Computed values

Formula  Symmetry  System  Theory  Remark  Result
4H-SiC  P6_3mc, hexagonal  N-P pair (N_i–P_Si), polytype 4H, defect charge +1, local symmetry C1  HSE06 at r²SCAN's lattice  -  bond length N-C (at the defect) 1.359 Å; mean distance from P to 3 C neighbours (for the defect's P) 1.773 Å
amorphous SiO2 (OSiMe3: 2.1 nm⁻², OH: 2.1 nm⁻²)  -  C atom (in C11H20O2; bonded to 3 H and C; one of 6 alike) of reacted 2,2,6,6-tetramethyl-3,5-heptanedione (enol) (turned into C12H23O2 (with CH3 from the slab, on Si)), coverage = 0.69/nm2  r²SCAN ΔSCF on r²SCAN+rVV10 geometries  not checked against measurements; one small patch, and a learned potential made the glass; the surface is metastable, as it has a lower form; other products may be lower  core-level C 1s binding-energy shift (relative to C bonded to 3 H and C in gaseous Hthd, a mean over 6 such atoms) -0.99 eV; initial-state part of the C 1s shift (relative to C bonded to 3 H and C in gaseous Hthd, a mean over 6 such atoms) -0.50 eV; final-state (screening) part of the C 1s shift (relative to C bonded to 3 H and C in gaseous Hthd, a mean over 6 such atoms) -0.49 eV
amorphous In-Ga-Zn-O (In:Ga:Zn = 2:1:2)  -  Zn atom (bonded to 5 O; 4.00 Å from the defect) at an O vacancy holding one H (charge -1; as H on metal; the missing O was bonded to 1 In, 1 Ga and 1 Zn; nearest metals Ga at 1.8 Å, Zn at 1.9 Å, Zn at 2.5 Å, In at 2.7 Å and Ga at 3.6 Å)  DFT (r2SCAN)  not checked against measurements; a learned potential made the glass; it may ionize in a larger cell; metals trap two of the electrons, and in HSE06 such forms are almost never as stable as charge +1; without the cell's charged background, about 0.2 eV higher per unit of positive charge; with the core hole its sign may differ  initial-state Zn 1s binding-energy shift (relative to its element's mean in the defect-free film) -0.20 eV; initial-state Zn 1s binding-energy shift (relative to the same atom without the defect) -0.06 eV
near-interface V_W in a-Al2O3/1L WSe2  -  depth 3.2 Å in the WSe2 monolayer from interface 2, 6 Se neighbours  HSE06+D3(BJ)  one site in one model; the carrier is trapped on other atoms nearby  net spin moment (charge state -1) 1 μB; shortest distance across the vacancy, Se-Se (charge state -1) 3.20 Å; largest Hirshfeld spin of one atom, on W (charge state -1) 0.27 μB
ZrSi2  Cmcm, orthorhombic  B at a vacancy trap on the Si sublattice, the lowest of the inequivalent Si sites, B next to 2 Si, including the vacancy's formation, B taken from α-rhombohedral B, removed Si referred to the pure element  PBEsol on rescaled r²SCAN geometries  not checked against measurements  solution energy (without zero-point energy) 0.58 eV
Bi-doped 4H-SiC (P6₃mc, 1.56% of C sites substituted, 7.6×10²⁰ cm⁻³)  -  neutral dopant in a periodic supercell, hexagonal site with 4 Si neighbors, undoped r2SCAN lattice parameters, 3m site symmetry, without SOC  HSE06 on r²SCAN geometries  not checked against measurements; another form is close in energy, and other methods may prefer it; the valence band edge is ill-defined  shift on doping of the lowest level into which the valence band edge splits -0.172 eV; spectral weight of the lowest level into which the valence band edge splits 68 %; shift on doping of the second-lowest level into which the valence band edge splits 0.552 eV; spectral weight of the second-lowest level into which the valence band edge splits 28 %
monoclinic HfO2  P2_1/c, monoclinic  In-Al pair (In_Hf–Al_Hf), charge -1, spin 1/2, about C1 symmetry, nucleus: In with 6 O at 2.09 to 2.37 Å, part of the defect, 2.66 Å from the atom with the most spin  PBEsol on HSE06 geometries  this charge is never the stable one  quadrupole coupling eQVzz/h of ¹¹⁵In 270 MHz; net spin on the atom (in its Voronoi cell) 0.007 electrons
free-standing TiO2(110) thin film (rutile, P42/mnm, 6 cation layers)  -  2x1 cell, bare film, Ca-doped at 1 Ti sites with 1 O vacancy, cell area 38 Å², dopants in the 2nd cation layer  r²SCAN+rVV10  not checked against measurements; includes a move of the O vacancy to the surface  mean effective coordination number of Ca 5.3; mean bond length of Ca 2.293 Å; mean Bader charge of Ca 1.61 e; shortest distance from Ca to O vacancy 3.50 Å; mean change in the bond vectors far from the dopants 0.02 Å
Mg,Ta:HfO2, orthorhombic Pbcn, 3.12% Mg + 6.25% Ta on cation sites  -  fully relaxed, single Hf29Ta2MgO64 SQS  r²SCAN+rVV10  not checked against measurements  energy relative to the polar Pca21 phase 51.8 meV per formula unit
PtCoO2  R-3m  (0001) surface, delafossite structure, 17.8 Å slab, relaxed in the 1×1 cell, cut between atomic planes 2.00 Å apart, with O outermost on one side and Pt on the other, on the side cut with O outermost, for the O atom 1.88 Å below the outermost atom  DFT (r2SCAN)  r2SCAN probably overstates the clean faces' magnetism  outward displacement from the bulk site 0.01 Å; lateral displacement from the bulk site 0.01 Å; Bader charge -0.97 e; shortest O-Co distance 1.914 Å; atomic magnetic moment 0.01 μB
alpha-Al2O3  R-3c, rhombohedral  Zr-F pair (Zr_Al–F_O), charge state +1, total spin 1/2, approximate point group C1  r²SCAN on HSE06 geometries  -  net spin on all the Al atoms 0.06 electrons; net spin on all the F atoms 0.08 electrons; net spin on all the O atoms 0.19 electrons; net spin on all the Zr atoms 0.67 electrons
gaseous CuF(NH2)  -  name: amidofluorocopper  G0W0@ωB97X-D3(BJ)//ωB97X-D3(BJ)  not checked against measurements  binding energy of occupied level 19 (counted from the highest, with levels of like energy grouped) 27.2 eV; binding energy of occupied level 20 (counted from the highest, with levels of like energy grouped) 28.0 eV; binding energy of occupied level 21 (counted from the highest, with levels of like energy grouped) 33.4 eV
substrate-free ZrO2 film with a thickness of 6 cation layers, cut parallel to the (100) plane of the polar Pca21 crystal  -  polar c axis, 1×2 surface cell (51 Å²), unpassivated, 1 Zn_Zr + 1 V_O per cell, Zn in the subsurface (second) cation layer  PBEsol on r²SCAN+rVV10 geometries  not checked against measurements  solution energy (taking up wurtzite ZnO and giving off monoclinic ZrO2) 0.810 eV per Zn; change on doping in the vacuum-level step (face near the dopants minus far face) 0.17 eV
gaseous SiHBr  -  name: bromosilylene  binary-encounter-Bethe (BEB) theory on Hartree-Fock orbitals with an ωB97M-V threshold  this method missed its lab check  peak total electron-impact ionization cross section 8.19 Å²
bare (111)-oriented aluminum surface  -  surface Al atom (bonded to 9 Al, and to B of the adsorbate; level with the adsorbate-free surface's top heavy atom; one of 2 alike) beside the adsorbed product of the step BH3 → BH2* + H*, coverage = 0.91/nm2  PBEsol ΔSCF on r²SCAN+rVV10 geometries  its lab check passed, but had no case like this; the product may have lower forms  core-level Al 2p3/2 binding energy (from the Fermi level, calibrated to one measured line) 72.87 eV; core-level Al 2p3/2 binding-energy shift (relative to the substrate's own line) 0.22 eV
zinc-blende GeSi  -  F interstitial, modeled as ordered, q = +1 defects at 1E20/cm³, no phonon scattering by electrons or holes  r²SCAN + T-matrix and Boltzmann transport  this method missed its lab check on dopants that give free carriers; the real, disordered material conducts heat much less well; rough, as an atom is too loosely held to be harmonic; its structure depends on the supercell's size  mean phonon-defect scattering rate (0.5 THz) 1.9 ns⁻¹; mean phonon-defect scattering rate (1 THz) 0.40 ns⁻¹; mean phonon-defect scattering rate (1.5 THz) 40 ns⁻¹; mean phonon-defect scattering rate (2 THz) 5.0 ns⁻¹; mean phonon-defect scattering rate (3 THz) 43 ns⁻¹; mean phonon-defect scattering rate (4 THz) 61 ns⁻¹
Ta2N  P-31m, trigonal  vacancy-assisted Cd migration, on the Ta sublattice, in a pair with one Ta vacancy  DFT (r2SCAN)  not checked against measurements; activation energies built on it missed their lab check  migration barrier (within the (001) plane) 3.95 eV; upper bound on the migration barrier (in all three dimensions) 4.60 eV; top of the highest hop in which the guest moves (above the lowest guest-vacancy pair) 0.95 eV
surface reaction O3_ads → O2_ads + O_ads on single-crystal Ni(111)  -  -  harmonic transition-state theory on rev-vdW-DF2  this method missed its lab check on barriers; a stray imaginary mode, so a lower structure may lie near; it probably has a faster way to split; no saddle, as the path falls straight to the products; further bonds break past the saddle  log10 of the forward rate constant in s⁻¹ (200 °C) 12.2; log10 of the forward rate constant in s⁻¹ (300 °C) 12.2; log10 of the forward rate constant in s⁻¹ (400 °C) 12.2
cyclo[CCHCHCHCH]* + * → cyclo[CCCHCHCH]* + H* on Al/Cu-terminated CuAl(001) of the η2 phase, Miller indices referred to axes with b < c < a  -  -  harmonic transition-state theory on rev-vdW-DF2  this method missed its lab check on barriers  log10 of the forward rate constant in s⁻¹ (200 °C) -4.1; log10 of the forward rate constant in s⁻¹ (300 °C) -1.1; log10 of the forward rate constant in s⁻¹ (400 °C) 1.0; log10 of the backward rate constant in s⁻¹ (300 °C, per site at unit coverages) 1.2
gaseous MoCl2(CO)3  -  name: tricarbonyldichloromolybdenum  G0W0@ωB97X-D3(BJ)//ωB97X-D3(BJ)  not checked against measurements; a ground state's spin is unsure  binding energy of occupied level 1 (counted from the highest, with levels of like energy grouped) 8.8 eV; binding energy of occupied level 2 (counted from the highest, with levels of like energy grouped) 9.2 eV; binding energy of occupied level 3 (counted from the highest, with levels of like energy grouped) 11.4 eV; binding energy of occupied level 4 (counted from the highest, with levels of like energy grouped) 11.9 eV; binding energy of occupied level 5 (counted from the highest, with levels of like energy grouped) 12.1 eV; binding energy of occupied level 6 (counted from the highest, with levels of like energy grouped) 12.2 eV
adsorbate-free hexagonal La2O3(0001)  -  C atom (in C3H9Si; bonded to 3 H and Si; one of 3 alike) of reacted SiHMe3 (split into C3H9Si (on O) and H (on La)), coverage = 0.83/nm2  r²SCAN on r²SCAN+rVV10 geometries  other products may be lower  Bader charge of C (ground state) -0.77 e; range of the initial-state C 1s shifts over the like atoms (highest less lowest) 0.15 eV
GaAs:Al (F-43m, N_Al = 3.4×10²⁰ cm⁻³, 1.56% of Ga sites)  -  periodic neutral impurities, r2SCAN lattice of the undoped host, spin-orbit coupling neglected  LAK on r²SCAN geometries  not checked against measurements  shift of the valence band edge on doping (aligned at the host's cores) -0.007 eV; spectral weight kept by the valence band edge 100 %; share of the valence band edge on Al 0.2 %; shift of the conduction band edge on doping (aligned at the host's cores) 0.014 eV; spectral weight kept by the conduction band edge 99 %; share of the conduction band edge on Al 0.2 %
adlayer of NH on the Al-terminated (110) facet of ZrAl3 in the D0₂₃ structure  -  cell cross-section 1.47 nm^2  rev-vdW-DF2  -  work function (0.7 per nm²) 4.11 eV; mean Bader charge per adsorbate (0.7 per nm²) -1.55 e; work function (2.0 per nm²) 3.83 eV; mean Bader charge per adsorbate (2.0 per nm²) -1.55 e; work function (4.1 per nm²) 3.56 eV; work function (6.1 per nm²) 3.35 eV
C-doped InAlP2 (P4̅m2), 3.12% C_P, 6.8×10²⁰ cm⁻³  -  chemically ordered alloy, periodic neutral impurities, r2SCAN lattice of the undoped host, spin-orbit coupling neglected  TASK on r²SCAN geometries  not checked against measurements  Fermi level below the valence band edge (undoped host with as many holes in jellium) 0.218 eV